{"formula": "reaction CH3CH(a) → CH3C(a) + H(a) on PtSi(011), Si termination, b < a < c axis convention", "xc": "harmonic transition-state theory on optB88-vdW//rev-vdW-DF2", "remark": "the same calculation in rev-vdW-DF2 missed its lab check on barriers; the surface itself rearranges", "log10 of the backward rate constant in site⁻¹ s⁻¹ at 300 °C and unit coverages": 2.1}
{"formula": "a 4-atom Al cluster on 4H-SiC(0001), with one H on each top Si atom", "case": "lowest form found, unreacted with the surface", "xc": "HSE06+D3(BJ)//r2SCAN+rVV10", "remark": "the same calculation in r2SCAN+rVV10 missed its lab check; a larger cell may hold a lower, longer shape; the program warned about an electronic state", "−E_form per atom of the adsorbed cluster, relative to isolated adatoms (positive = stable) [eV]": 1.30, "average binding energy per atom of the supported cluster, free-atom reference (positive = bound) [eV]": 1.85, "reaction energy for dissociation into adsorbed fragments of 2 and 2 atoms [eV]": 2.39}
{"formula": "amorphous Ga-Zn oxide (Ga:Zn = 5:1)", "case": "Ga atom (bonded to 5 O at 1.85 to 2.05 Å), defect-free, quenched sample 1", "xc": "LAK on r2SCAN geometries", "remark": "such values missed their lab check; a learned potential made the glass", "⁷¹Ga C_Q [MHz]": -9.9}
{"formula": "low-density a-InGaZnO4 (ρ = 5.24 g/cm³)", "case": "O atom (bonded to 3 Zn; 3.30 Å from the defect) at an O vacancy holding one H (charge -1; as H on metal; the missing O was bonded to 1 Ga and 2 Zn; nearest metals Zn at 1.6 Å, Ga at 1.7 Å, Zn at 2.1 Å, Zn at 2.8 Å and Zn at 3.7 Å)", "xc": "HSE06 on r2SCAN geometries", "remark": "such values missed their lab check; a learned potential made the glass; it may ionize in a larger cell; metals trap two of the electrons, and in HSE06 such forms are almost never as stable as charge +1", "nuclear quadrupole coupling constant C_Q of ¹⁷O [MHz]": 3.87}
{"formula": "MoSi2", "sg": "I4/mmm", "case": "Na diffusion by exchange with a vacancy, Si sublattice, paired with V_Si, rich limits at the elemental references or the onset of spontaneous vacancy formation, other compounds not considered", "xc": "PBEsol on r2SCAN geometries", "remark": "the same calculation in r2SCAN missed its lab check; may not be converged with the cell's size; diffusion in real samples may be far faster", "activation energy of diffusion with equilibrium vacancies, Mo-rich [eV]": 2.73, "activation energy of diffusion with equilibrium vacancies, Si-rich [eV]": 3.63}
{"formula": "isolated neutral B–Br diatomic system", "case": "lowest electronic state found, head-on collision, vs. center-of-mass energy", "xc": "scalar-relativistic ωB97M-V", "remark": "not checked against measurements", "r_min(E = 1000 eV) [Å]": 0.3589, "r_min(E = 3000 eV) [Å]": 0.2143}
{"formula": "Ga-Zn-O in the amorphous phase (Ga:Zn at. ratio 2:1)", "case": "O atom (bonded to 2 Ga and 1 Zn; 2.89 Å from the defect) at an O vacancy (charge 0; the missing O was bonded to 3 Ga; nearest metals Ga at 1.4 Å, Ga at 1.6 Å, Ga at 2.3 Å, Ga at 3.4 Å and Zn at 3.4 Å)", "xc": "HSE06 on r2SCAN geometries", "remark": "such values missed their lab check; a learned potential made the glass", "nuclear quadrupole coupling constant C_Q of ¹⁷O [MHz]": 5.81}
{"formula": "Ru(0001), with a quarter layer of O in hcp hollows (2×2)", "case": "C atom (bonded to 3 H and C; one of 3 alike) of intact adsorbed (2,4-dimethylpentadienyl)(ethylcyclopentadienyl)ruthenium, coverage 0.99 per nm²", "xc": "r2SCAN ΔSCF on r2SCAN+rVV10 geometries", "remark": "not checked against measurements", "initial-state part of the C 1s shift (relative to C bonded to 3 H and C in gaseous Ru(EtCp)(dmpd), 1.51 Å from its heavy neighbour, after adding the adsorbate-free surface's work function) [eV]": 1.48}
{"formula": "fluorosilicate glass (SiOF) with 7% F (modelled as Si36F8O68)", "case": "reaction Si-O + HCl → Si-Cl + H-O of one molecule with one Si-O bond, at one 1.59 Å bond picked as typical, with the attacked Si bonded to 1 F and 3 O, and the leaving O to 2 Si at an angle of 153° to the bond", "xc": "rev-vdW-DF2 on r2SCAN+rVV10 geometries", "remark": "barely checked against measurements; the glass is a bond-switching model; probably about 0.2 eV too low, to judge by coupled cluster on molecules; the attacked bond doesn't fully break", "transition-state energy relative to the gas-phase molecule and pristine glass [eV]": 1.56, "energy barrier relative to the most stable pre-reaction complex at the bond [eV]": 1.80}
{"formula": "α-quartz SiO2", "case": "O_i, lowest-energy configuration for each charge state", "xc": "HSE06", "remark": "the supercell may bias an open shell's anisotropy; not checked against measurements", "strain derivative of the defect formation energy, dE_f/dε, for biaxial tension in the (001) plane, q = -1, E_F at the VBM [meV/%]": -20, "minimum ∂E_form/∂ε over orientations, uniaxial tension along [100] with lateral relaxation, charge state -1, Fermi level at E_v [meV/%]": -37, "upper limit over orientations of the formation energy vs. tensile strain slope, uniaxial stress along [100], charge -1, Fermi energy at the valence band edge [meV/%]": 12}
{"formula": "wurtzite-type Al0.75Sc0.25N with lanthanum substituted on 4.17% of the cation sites", "case": "fully relaxed, single Al34Sc12La2N48 SQS", "xc": "r2SCAN+rVV10", "remark": "not checked against measurements", "a-axis length [Å]": 3.252, "unit-cell dimension along the c axis [Å]": 5.063}
{"formula": "bixbyite In2O3", "case": "N_O–Si_In pair, charge 0, on the In site with 6 O at 2.13 to 2.23 Å, atom: O with 1 Si at 1.72 Å and 3 In at 2.39 to 2.47 Å, 1.7 Å from the defect", "xc": "r²SCAN", "ground-state partial charge on oxygen from Bader analysis [e]": -1.49, "shift in the QTAIM atomic charge of O from its value in the defect-free crystal [e]": -0.20}
{"formula": "In-Ga-Zn oxide (amorphous, 3:1:1 metal atomic ratio)", "case": "O atom (bonded to 3 In and 1 Ga; 3.94 Å from the defect) at interstitial H (charge -1; as a hydroxyl; nearest metals In at 2.7 Å, In at 2.7 Å, In at 3.0 Å, In at 3.3 Å and In at 3.5 Å)", "xc": "LAK on r2SCAN geometries", "remark": "such values missed their lab check; a learned potential made the glass; it may ionize in a larger cell; metals trap two of the electrons, and in HSE06 such forms are almost never as stable as charge +1", "nuclear quadrupole coupling constant C_Q of ¹⁷O [MHz]": -1.61}
{"formula": "H/Ge(100)-(2×1) with H-Ge-Ge-H dimers", "case": "etch step (*Ge)2(*GeH)GeH + HF(g) + NH3(g) → (*Ge)2(*GeH)GeF + H2(g) + NH3(g) (HF replacing H, with NH3 as the proton's relay), 1.28 nm² surface cell", "xc": "transition-state theory on HSE06-D3(BJ)//r2SCAN+rVV10 with a ωB97M-V cluster correction", "remark": "r2SCAN+rVV10 missed its lab check on barriers", "base-10 logarithm of the first-order rate constant in s⁻¹ for reaction of the adsorbed reactant at 25 °C": -11.2, "base-10 logarithm of the first-order rate constant in s⁻¹ for reaction of the adsorbed reactant at 250 °C": -0.9, "base-10 logarithm of the first-order rate constant in s⁻¹ for reaction of the adsorbed reactant at 600 °C": 4.6}
{"formula": "O vacancy with added F near the amorphous HfO2/amorphous SiO2 interface", "case": "d_int = 0.3 Å (in a-HfO2, from interface #1)", "xc": "HISS", "remark": "one site in one model; a lower structure may be missing; its depth differs with its charge; not checked against measurements", "defect passivation energy, F2 molecule reference, mid-gap Fermi level of amorphous HfO2 (negative = energy released) [eV]": -5.09, "passivation reaction energy with HF as source and 1/2 H2 as by-product, E_F at mid-gap of amorphous HfO2 (negative if exothermic) [eV]": -2.05}
{"formula": "bare W(110)", "case": "reaction C5H13O2Si* → C3H7* + C2H6O2Si* at a full inhibitor layer of trimethoxy(propyl)silane (bound by Si(nPr)(OMe)3 → SiC5H13O2* + CH2O* + ½ H2; 2.0 per nm²), 1.48 nm² cell", "xc": "transition-state theory on optB88-vdW//r2SCAN+rVV10", "remark": "r2SCAN+rVV10 missed its lab check on layers' densities and losses; an unconfirmed saddle; with estimated vibrations", "Arrhenius activation energy in the forward direction at 250 °C [eV]": 1.37, "log10 of the forward rate constant in s⁻¹ at 250 °C": 0.3, "log10 of the site-normalised forward rate (s⁻¹) at 250 °C, reverse step neglected": 0.3}
{"formula": "gas-phase dissociative electron attachment e⁻ + InMe2(OH2) → InMe(OH2)⁻ (as loosely held pieces) + CH3", "xc": "PBE0-D3(BJ)//ωB97X-D3(BJ)", "remark": "not checked against measurements", "0 K thermochemical threshold energy [eV]": 0.82}
{"formula": "Ir(111) surface with a 1/4 ML (2×2) oxygen overlayer in fcc hollow sites", "case": "O atom (in O2; bonded to O, and to Ir of the surface) of reacted O3 (split into O2 (on Ir) and O (on Ir)), surface coverage 0.98 nm⁻²", "xc": "r2SCAN on r2SCAN+rVV10 geometries", "remark": "other products may be lower", "initial-state Bader charge of O (no core hole) [e]": -0.35, "final-state Bader charge of O, including the core-hole charge [e]": -0.28, "core-hole-induced increase in the adsorbate's Bader electron count (overestimates CT)": 0.84}
{"formula": "second intermediate in the aqueous cleavage of the Si-N bond of Si(OH)3-NHSiH3 (a cluster model of silicon nitride) by water (helped by NH4⁺)", "case": "3 further explicit waters, etchant at 1 mol/L, associative path; at this point: adduct", "xc": "B3LYP-D4/C-PCM", "interatomic distance r(Si-N) for the bond to the departing group [Å]": 2.024}
{"formula": "hexagonal wurtzite Al0.75Sc0.25N with a cation-site Hf fraction of 2.08% and an anion-site C fraction of 2.08%", "case": "fully relaxed, single Al35Sc12HfCN47 SQS", "xc": "r2SCAN+rVV10", "√(C_33^D/ρ) [km s⁻¹]": 8.97}
{"formula": "zinc blende AlN with Zn on 4.17% of the cation sites and Hf on 4.17% of the cation sites", "case": "stress-free, one quasi-random Al44Zn2Hf2N48 cell", "xc": "r2SCAN+rVV10", "ECN(N)": 3.9, "mean N bond length [Å]": 1.901}
{"formula": "clean (101) facet of anatase-phase TiO2", "case": "ordered monolayer of the thiol C12H26S (R-SH → RS* + H*, R = dodecyl, H* on a surface anion), 2.58 molecules/nm², 1 per cell", "xc": "rev-vdW-DF2", "remark": "protons moved, so the layer isn't quite the equation's product", "tail gauche bond count [per cell]": 0, "average number of bonds formed with the substrate [per molecule]": 1, "S(molecule)–Ti(surface) bond length [Å]": 2.70}
{"formula": "Mo(110), with half a layer of O in threefold hollows (2×1)", "case": "Cl atom (bonded to 3 Mo of the surface) of the adsorbed product of the step HfCl4 → HfCl3* + Cl*, coverage 0.89 per nm²", "xc": "PBEsol ΔSCF on r2SCAN+rVV10 geometries", "remark": "its lab check passed, but had no case like this; the product may have lower forms", "BE(Cl 2p3/2) relative to the Fermi edge with single-line experimental calibration [eV]": 199.06}
{"formula": "CuAl2", "sg": "I4/mcm", "case": "interstitial Cl, most stable site, Cl next to 4 Al", "xc": "r²SCAN", "lowest of the three local vibrational mode energies of Cl (host atoms fixed) [meV]": 24, "intermediate ħω of the three localized Cl modes in a rigid host lattice [meV]": 31, "highest of the three localised-mode energies of chlorine (frozen host) [meV]": 31}